Simulation summary

formula	system	functional	remark	relative energy of the substitutional Ni–vacancy pair on Rh sites, referenced to the most stable Ni state there [eV]
Ni diffusion along the coincidence interface of Rh(111) with Ti-terminated TiN(111)	matched at 16:13 surface cells, rotated by 13.9°, TiN strained by -0.4% and -0.4%	r2SCAN	this method missed its lab check; an idealized interface; metastable, as the host can rebuild around the defect	1.44